Computed values

r2SCAN meta-GGA predicts that Rb₂PaTaO₆ in No. 99 has a conduction-band effective mass parallel to the ab plane of 25 m_0 and a conduction-band effective mass along c of 24 m_0.

r²SCAN+rVV10 gives Cs₂NpBr₂Cl₄ in No. 139 a conduction-band effective mass parallel to the ab plane of 9.4 m_0 and a conduction-band effective mass along c of 4.4 m_0.

r²SCAN+U gives SrFe(SeO₄)₂ in No. 2 an electron m* at 22° relative to the a axis of 0.47 m_0, a conduction-band effective mass at 8° to the b direction of 0.48 m_0 and a m_e* (⊥ ab) of 0.58 m_0.

r2SCAN meta-GGA gives CsNdCr₂O₈ in No. 13 an electron m* (∥ b) of 9.5 m_0, an electron m* at 21° relative to [101] of 30 m_0 and an electron m* at 12° relative to [101̄] of 39 m_0.

r2SCAN meta-GGA predicts that ordered Sr₁.₅Ca₀.₅NCl in No. 8 has an electron m* (∥ b) of 0.55 m_0, an electron m* at 6° relative to [101̄] of 0.56 m_0 and an electron effective mass at 29° from the normal to the ab plane of 0.61 m_0.

r2SCAN meta-GGA gives LaCuPuS₄ in No. 2 an effective electron mass at 23° to the c direction of 8.3 m_0, an electron m* at 7° relative to [110] of 11 m_0 and an electron m* at 18° relative to [11̄1̄] of 18 m_0.

r²SCAN+U gives Sr₂MnGaO₅ in No. 69 an electron m* (∥ b) of 0.39 m_0 and an electron effective mass along [100] of 0.39 m_0.

r2SCAN meta-GGA gives TiTa(PO4)3 in R3c a conduction-band effective mass parallel to the ab plane of 8.4 m_0 and a conduction-band effective mass along c of 6.8 m_0.

r2SCAN meta-GGA gives KTl2Sc3F12 in R-3m a conduction-band effective mass parallel to the ab plane of 8.2 m_0.

r²SCAN+rVV10 gives C₁₀H₁₆MgO₁₄ in No. 10 an electron effective mass at 8° from the normal to the ab plane of 1.1 m_0 and an electron m* at 8° relative to the a axis of 7.0 m_0.

r²SCAN+rVV10 predicts that MnPd2O6 in P-31m has a conduction-band effective mass parallel to the ab plane of 0.67 m_0 and a conduction-band effective mass along c of 1.3 m_0.

r²SCAN+rVV10 predicts that In₂GeSe₄ in No. 12 has an electron m* at 3° relative to the a axis of 0.13 m_0, an electron m* (∥ b) of 0.30 m_0 and an electron effective mass at 3° from the normal to the ab plane of 0.35 m_0.

r²SCAN+rVV10 predicts that HoErNCl3 in C2/m has an electron m* (∥ b) of 0.86 m_0, an electron m* at 14° relative to the a axis of 1.4 m_0 and an electron effective mass at 14° from the normal to the ab plane of 4.3 m_0.

r²SCAN+U gives Ca₂Fe₇O₁₁ in No. 12 an electron m* (∥ b) of 1.0 m_0 and an electron effective mass along [100] of 18 m_0.

r²SCAN+rVV10 predicts that Rb₂NpI₅Cl in No. 107 has a conduction-band effective mass parallel to the ab plane of 4.0 m_0.

r²SCAN+U predicts that Ba₂UVO₆ in No. 166 has a conduction-band effective mass parallel to the ab plane of 2.9 m_0 and a conduction-band effective mass along c of 2.1 m_0.

r²SCAN+rVV10 gives KAgNpTe₃ in No. 63 an electron effective mass along [100] of 2.5 m_0, an electron m* (∥ b) of 8.8 m_0 and a conduction-band effective mass along c of 10 m_0.

r²SCAN+U predicts that HgNiF₆ in No. 148 has a conduction-band effective mass parallel to the ab plane of 4.1 m_0 and a conduction-band effective mass along c of 2.4 m_0.

r2SCAN meta-GGA gives YbThSi₂O₇ in No. 5 an effective electron mass at 13° to the c direction of 0.67 m_0, an electron eff. mass (13° off the (100) normal) of 0.85 m_0 and an electron m* (∥ b) of 0.87 m_0.

r2SCAN meta-GGA gives Na₂CS₃ in No. 15 an electron m* (∥ b) of 0.75 m_0, an electron eff. mass (14° off the (100) normal) of 0.82 m_0 and an effective electron mass at 14° to the c direction of 2.2 m_0.

r²SCAN+rVV10 gives Rb₂USnS₄ in No. 10 an electron m* (∥ b) of 3.3 m_0 and a conduction-band effective mass along c of 9.3 m_0.

r²SCAN+rVV10 gives Sr5Al2As6 in Pbam an electron m* (∥ b) of 0.27 m_0, a conduction-band effective mass along c of 0.29 m_0 and an electron effective mass along [100] of 1.1 m_0.

r²SCAN+rVV10 predicts that K2MnZr3S8 in R3m has a conduction-band effective mass parallel to the ab plane of 0.69 m_0 and a conduction-band effective mass along c of 13 m_0.

r²SCAN+rVV10 predicts that C₃H₁₁IN₂ in No. 14 has an electron m* (∥ b) of 1.4 m_0, an electron m* at 2° relative to the a axis of 1.5 m_0 and an electron effective mass at 2° from the normal to the ab plane of 19 m_0.